crystal; system; theory; remark; harmonic wavenumber of the band's lowest mode [cm-1]; harmonic wavenumber of the band's highest mode [cm-1]
Ru(0001) with 0.25 ML of O in hcp hollows, (2×2); band of the antisymmetric C-H stretch of CH3 bonded to Al (2 modes per cell) at the reacting site after the step AlMe3 → AlMe2* + Me*, 1.0 nm² supercell; r2SCAN+rVV10; "such values missed their lab check in r2SCAN+rVV10; the product may have lower forms"; 3079; 3092